First-principles data

We ran DFT (r2SCAN) on an ordered alloy formed by replacing 1 out of every 8 Ga atoms with Be in GaAs in F-43m (Ga7BeAs8 (F-43m), uncharged cell, stretched in the [111] direction with all other strains free to relax) and found that its d_min(Be–As) at peak stress (neighbor pairs of the unstrained lattice) is 2.27 angstrom, its length of the longest original Be–As bond at the stress maximum is 2.84 angstrom, its d_min(Ga–As) at peak stress (neighbor pairs of the unstrained lattice) is 2.46 angstrom and its length of the longest original Ga–As bond at the stress maximum is 2.72 angstrom.